Simulation summary

Crystal	System	Method	Distance from the Ca atom to its nearest neighbour, Sb (charge +1) [Å]	Displacement of the Ca atom from the lattice site (charge +1) [Å]	Distance from the Ca atom to its nearest neighbour, Sb (charge 0) [Å]	Displacement of the Ca atom from the lattice site (charge 0) [Å]	Distance from the Ca atom to its nearest neighbour, Sb (charge -1) [Å]	Displacement of the Ca atom from the lattice site (charge -1) [Å]
aluminium antimonide	calcium dopant on an aluminum site (CaAl)	DD-RSH-CAM	3.04	1.24	2.94	0.88	2.89	0.29